Computed values

RbSm2CuS4 [Cmcm]; HSE06 with independent particles, at long wavelengths; long-wave birefringence by independent particles on HSE06's bands 0.101; long-wave refractive index by independent particles on HSE06's bands 2.32
CaCu2O4 [I41/a]; HSE06 with independent particles, at long wavelengths; long-wave birefringence by independent particles on HSE06's bands 0.465; long-wave refractive index by independent particles on HSE06's bands 2.42
Cu2SiTe3 [Cmc21]; HSE06 with independent particles, at long wavelengths; long-wave birefringence by independent particles on HSE06's bands 0.122; long-wave refractive index by independent particles on HSE06's bands 3.11
rutile SnO2; HSE06 with independent particles, at long wavelengths; long-wave birefringence by independent particles on HSE06's bands 0.080; long-wave refractive index by independent particles on HSE06's bands 1.91; vs lab value: size of the birefringence = 0.096 (cassiterite (tetragonal)), refractive index = 1.997 (at 589 nm)